r²SCAN run on 4H-carborundum, silver on the silicon site (Ag_Si), at the h site of Si, total magnetic moment 3 μ_B for q = 0 and 2 μ_B for q = -1 (remark: the spin is unsure; this method missed its lab check) finished: (0/1-) level relative to the valence band maximum = 1.17 eV, (0/1-) level's depth below the conduction band minimum = 1.43 eV
PBEsol on r²SCAN+rVV10 geometries run on polar orthorhombic HfO2(111) thin film (space group Pca2_1) with platinum (111) top and bottom electrodes shorted together, film: 6 cation layers, single domain, electrodes: FCC Pt strained to film, interfaces: abrupt, polarization reference: cubic fluorite (remark: not checked against measurements; an electrode reconstructed) finished: through-thickness electric field in the film (positive along P, negative against it) = 0.7 MV/cm
transition-state theory on RPBE-D3(0) on r²SCAN+rVV10 geometries run on one neon atom on suspended monolayer 1H-WS2 with a single top-side sulfur vacancy (remark: not checked against measurements; rough, by a factor of ten or more; no tunnelling) finished: decadic logarithm of the sheet penetration rate (s⁻¹ per opening, from free gas at 1 bar, 25 °C) = -157.5, decadic logarithm of the sheet penetration rate (s⁻¹ per opening, from free gas at 1 bar, 400 °C) = -66.5
HSE06 on r²SCAN geometries run on a-InGaO (In:Ga = 1:5), O atom (bonded to 3 Ga; 3.64 Å from the defect) at interstitial H (charge +1; as a hydroxyl; nearest metals Ga at 2.4 Å, Ga at 2.5 Å, In at 2.7 Å, Ga at 2.8 Å and Ga at 3.0 Å) (remark: such values missed their lab check; a learned potential made the glass) finished: ¹⁷O quadrupole coupling constant (C_Q) = 4.02 MHz
CCSD(T)//ωB97X-D3(BJ) run on gaseous SiH2(NMe3), name: dihydrido(trimethylamine)silicon (remark: not checked against measurements) finished: vertical IE = 7.23 eV, adiabatic ionization energy (AIE) = 6.60 eV
B3LYP-D4/C-PCM run on third transition state in the aqueous cleavage of the Ge-H bond of GeF3-H by HF, 3 further explicit waters, etchant at 1 mol/L, associative path; at this point: Ge-H breaks and H transfer finished: Ge–H(leaving group) distance = 1.820 Å, unsigned wavenumber of the imaginary mode = 398 cm^-1
RPBE run on Pd2Si (dipalladium silicide) (P-62m), V_Pd-V_Si divacancy (remark: not checked against measurements; may depend on the cell's size; the crystal distorts easily, so it may depend on the cell) finished: binding energy (> 0 is attractive) for Si vacancy and Pd vacancy = 0.12 eV
HSE run on SiO2 on the (0001) and (000-1) surfaces of 4H-SiC, Si atom (bonded to 2 O at 1.61 to 1.68 Å and 1 C at 1.88 Å; 1.5 Å from the defect's centre; 1.1 Å into the amorphous SiO2 from the interface at the C face (000-1) of 4H-SiC) at an O vacancy (charge 0; 1.7 Å into the amorphous SiO2 from the interface at the C face (000-1) of 4H-SiC) in a stack (remark: one small model of the interface) finished: ground-state intrinsic atomic orbital charge q_IAO of Si = 1.24 e
r²SCAN-D4//ωB97X-D3(BJ) run on dissociative electron attachment to gas-phase PH(CF3) producing PH⁻ and CF3 (remark: not checked against measurements) finished: E_th (thermochemical, 0 K) = 1.72 eV
r²SCAN on r²SCAN+rVV10 geometries run on clean (110) surface of GaAs, C atom (in C2H5; bonded to 2 H and C, and to Ga of the surface) of reacted ZnEt2 (split into C2H5Zn (on As) and C2H5 (on Ga)), surface coverage 0.74 nm⁻² (remark: other products may be lower) finished: initial-state Bader charge of C (no core hole) = -0.36 e, net Bader charge of the core-ionized carbon atom, core-hole charge included = -1.17 e, adsorbate's uptake of Bader electrons in response to core ionisation (overstates the charge transfer) = 0.41
GGA-PBEsol run on non-polar Pbcn phase of Hf0.5Zr0.5O2 with 6.25% of the cations replaced by In and 6.25% by Ta, stress-free, Hf14Zr14In2Ta2O64 SQS supercell, one configuration (remark: not checked against measurements) finished: shortest edge length of the pseudo-cubic unit cell = 4.931 Å, length of the middle pseudocubic axis = 5.199 Å, longest pseudocubic lattice parameter = 5.709 Å
LAK on r²SCAN geometries run on amorphous InGaZnO4, Zn atom (bonded to 5 O; 2.49 Å from the defect) at interstitial H (charge +1; as a hydroxyl; nearest metals Ga at 2.3 Å, Zn at 2.5 Å, Zn at 2.5 Å, In at 2.6 Å and Zn at 2.7 Å) (remark: such values missed their lab check; a learned potential made the glass) finished: ⁶⁷Zn quadrupole coupling C_Q (eQV_zz/h) = 23.1 MHz